Compound & Symmetry & Method & Incompressibility [GPa] \\
\hline
Hf3InN & Cmcm & DFT (r2SCAN) & 149 \\
Heusler Au2InY & - & DFT (r2SCAN) & 102 \\
Pd4Ga3Ge (palladium gallium germanide) & R3 & DFT (r2SCAN) & 141 \\
BaAg2GeTe4 & I222 & r2SCAN+rVV10 & 30 \\
Ge2S5Sb2 & P-3m1 & r2SCAN+rVV10 & 29 \\
PdAuTl2 intermetallic & P-3m1 & DFT (r2SCAN) & 70 \\
MgCd3Te4 (magnesium cadmium telluride) & P-43m & r2SCAN+rVV10 & 42 \\
InV2O5 (indium vanadium oxide) & Cmcm & DFT (r2SCAN) & 176 \\
Li2BaSnTe4 (lithium barium tin telluride) & I-42m & r2SCAN+rVV10 & 28 \\
AsCdP & Pna21 & DFT (r2SCAN) & 56 \\
ScCrBr6 (scandium chromium bromide) & P-31c & r2SCAN+U+rVV10 & 17 \\
K2WO4 (potassium tungsten oxide) & C2/m & r2SCAN+U & 33 \\
NaSn3Se4 (sodium tin selenide) & Cmmm & r2SCAN+rVV10 & 52 \\
CaGa2S4 (calcium gallium sulfide) & Cccm & r2SCAN+rVV10 & 47 \\
Ba2Rh2Sn intermetallic & C2/c & DFT (r2SCAN) & 58 \\
InTi3Se6 (indium titanium selenide) & Cm & r2SCAN+rVV10 & 30 \\